Task: estimate the HSE06 on r²SCAN geometries result for an O atom (bonded to 1 In, 1 Ga and 1 Zn; 3.03 Å from the defect) at interstitial H (charge -1; as a hydroxyl; nearest metals Zn at 2.7 Å, Ga at 2.7 Å, Zn at 2.7 Å, In at 2.8 Å and In at 3.0 Å) in amorphous 4:2:3 indium-gallium-zinc oxide (remark: such values missed their lab check; a learned potential made the glass; metals trap two of the electrons, and in HSE06 such forms are almost never as stable as charge +1; includes a lasting rearrangement of the glass).
Answer: NQCC C_Q for ¹⁷O 5.49 MHz

Task: estimate the HSE06 ΔSCF on r²SCAN+rVV10 geometries result for a C atom (in C6H10; bonded to 2 H and 2 C; one of 2 alike) of reacted 3-hexyne (turned into C7H13 (with CH3 from the slab, on Si)) on a-SiO₂ with CH₃ bonded to surface Si at 4.1 groups/nm² (θ = 0.69 nm⁻²) (remark: its lab check passed, but had no case like this; one small patch, and a learned potential made the glass; other products may be lower).
Answer: E_B(C 1s) (adsorbate-free surface E_vac = 0, calibrated to one experimental line) 289.45 eV

Q: What does LAK on r²SCAN geometries give for an H atom (neighbours Ga at 1.58 Å (which has 4 O), Zn at 2.09 Å (4 O); nearest O at 2.66 and 2.70 Å) at an O vacancy holding one H (charge 0; as H on metal; the missing O was bonded to 1 Ga and 3 Zn; nearest metals Zn at 1.4 Å, Ga at 1.8 Å, Ga at 3.2 Å, Zn at 3.4 Å and Ga at 3.6 Å) in amorphous 1:3:2 indium-gallium-zinc oxide (remark: a learned potential made the glass; this form is never the stable one in HSE06)?
A: The N_s↑ − N_s↓ in the atom's PAW sphere is 0.000 electrons.

Task: estimate the r²SCAN + Boltzmann transport with a constant mean free path result for TaFeP [Pnma, orthorhombic] (r²SCAN geometry, b < a < c setting) (remark: this method missed its lab check; the bands' parts of the mean Hall coefficient nearly cancel, so unequal scattering could change even its sign).
Answer: Hall carrier concentration n_H at 295 K (from the magnitude of the mean R_H) 1.95 ×10²² cm⁻³ and Hall mobility μ_H at 295 K per nanometer of mean free path 0.834 cm² V⁻¹ s⁻¹

Task: estimate the r²SCAN+rVV10//rev-vdW-DF2 result for *Sc(C₂H₅)Cl₂ + *H → *ScCl₂ + *C₂H₆ on the mixed Al/Sc-terminated Al₃Sc(111) surface (remark: this method puts whole depositions too far uphill).
Answer: reaction energy for separately adsorbed reactants and products 0.02 eV

Q: What does ωB97M-V//ωB97X-D3(BJ) give for gaseous AlMe2F (name: fluorodimethylaluminium)?
A: The vertical ionization potential is 10.28 eV and the ionization energy (adiabatic) is 9.62 eV.

Q: What does PBE0-D3(BJ)//ωB97X-D3(BJ) give for the dissociation of Si(O)HBr into SiOBr and H in the gas phase (remark: not checked against measurements)?
A: The D_0 is 3.30 eV.

Task: estimate the B3LYP-D4/C-PCM with no outer waters result for [Ba(C₂O₄)(H₂O)₈] dissolved in water (tricapped trigonal prismatic, singlet, ligand bound by 1 carboxyl O; ligand, in any protonation state: oxalate).
Answer: distance from the most positive H to its bonded O atom 0.970 Å, zero-point vibrational energy 559.4 kJ mol⁻¹ and ligancy of Ba 9

Q: What does BEEF-vdW on rev-vdW-DF2 geometries give for an ordered monolayer of the phosphonic acid C18H39O3P (R-PO(OH)2 → RPO3H* + H*, R = octadecyl, H* on a surface anion) on bare m-HfO₂(001) surface (3.79 molecules/nm², 1 per cell) (remark: not checked against measurements)?
A: The energy of reaction per attached molecule starting from the unfunctionalised substrate and the gas (negative if downhill) is -3.76 eV.

Task: estimate the RPBE on rescaled r²SCAN geometries result for a substrate-free layer, 0.78 nm thick, parallel to the (001) plane of MoSi₂ [I4/mmm, tetragonal] (6 atomic planes, both sides ending in Si 1.29 Å above the adjacent Mo plane as cut, ordered F overlayer adsorbed on the upper side at 9.7 atoms nm⁻², current in the [110] direction at 300 K) (remark: not checked against measurements; for the clean film: very sensitive to the Fermi level).
Answer: G_bal/G_bal,clean along the same crystal direction 1.59

Task: estimate the r²SCAN+rVV10 result for SiH₃(NiPr₂) adsorbate on the clean (111) surface of iridium (coverage 0.98 per nm², reacted: split into SiC6H14N (on Ir) and 3 × H (on Ir), 3 Si-H bonds opened) (remark: this method missed its lab check; other products may be lower).
Answer: reaction energy for chemisorption from the gas, with reaction at the surface (negative = exothermic) -4.51 eV

Task: estimate the ωB97M-V//ωB97X-D3(BJ) result for the gas-phase dissociative electron attachment e⁻ + Hf(NH2)(NMe2) → Hf(NMe2) + NH2⁻ (remark: not checked against measurements).
Answer: thermodynamic threshold energy at 0 K 3.74 eV

Task: estimate the r²SCAN on HSE06 geometries result for the vacancy-H pair (Vac_Si–Hᵢ) in zinc-blende Si₀.₅Ge₀.₅ (an ordered alloy, charge -2, spin 1/2, about Cs symmetry, nucleus: Ge with 4 Si at 2.41 to 2.43 Å, 4.17 Å from the atom with the most spin, mean of 2 alike).
Answer: local spin population from Voronoi analysis 0.030 electrons

Q: What does rev-vdW-DF2 give for cod adsorbed on Pt(111) (cod: 1,5-cyclooctadiene)?
A: The shortest interfacial C–Pt bond, adsorbate C to surface Pt is 2.10 Å and the maximum C-C bond length within the adsorbate is 1.54 Å.

Q: What does optB88-vdW//rev-vdW-DF2 give for the reaction CHNH* → CH* + NH* on Ni/Si-terminated NiSi(010) (axes b < a < c) (remark: not checked against measurements)?
A: The reaction energy for separately adsorbed reactants and products is -0.67 eV.

Task: estimate the r²SCAN+rVV10 result for a pseudomorphic Os overlayer on clean ZrN(100) (remark: this method missed its lab check on wetting).
Answer: ΔE_f (ML 1) per atom vs. unstrained bulk metal, negative for wetting 2.56 eV, formation energy per atom of monolayer 2 relative to the unstrained bulk metal 0.29 eV, formation energy per atom of monolayer 3 relative to the unstrained bulk metal 0.60 eV, change in surface free energy from the first ML at 0 K, with the metal chemical potential set to the bulk metal 3.91 J m-2 and first-layer binding energy per atom with respect to isolated gas-phase atoms (positive if bound) 6.01 eV